Calculated properties

Q: What does PET-MAD-S 1.6 (machine-learned potential) give for Sn₃Ga₈Ca₄Ge [I4/mmm, No. 139]?
A: The formation energy from the elements is -0.3 eV/atom.

Task: estimate the r²SCAN+D3(BJ) result for a 2D sheet of Sn₃S₄Se₂ [C2/m, No. 12] (1 monolayer).
Answer: formation energy from the elements -0.5 eV/atom

Q: What does PBEsol give for Ni₂Pd₃Co₂ [R3m, No. 160]?
A: The a-axis lattice constant is 2.620 Å and the cell parameter along the c axis is 43.91 Å.

Task: estimate the r2SCAN result for Sc₄SiTe₃(100) [I4/mmm, No. 139] (5.7 Å thick layer).
Answer: N(E) within ~0.2 eV of E_F 0.566 states/eV per atom

Q: What does r²SCAN+rVV10 give for orthorhombic FeCaO₃(100) (5.3 Å thick layer)?
A: The VBM depth below vacuum is 6.1 eV.

Task: estimate the BLYP result for a Ptᵢ⁰ center in PtIrBaO₆ [P312, No. 149] (27-atom host supercell).
Answer: M_tot per cell 4.999 μ_B and maximum spin magnetic moment on a single atom 0.772 μ_B

Task: estimate the r2SCAN result for Be substituting for B (site 1 of 4) in B3Si [Imma] (1 in 48).
Answer: M_tot per cell 0.999 μ_B and maximum spin magnetic moment on a single atom 0.090 μ_B

Q: What does PBEsol give for a Bi_Se center in Li₂KSbSe₄ [I-42m, No. 121] (site fraction 1/16)?
A: The substitution energy is 1.4 eV.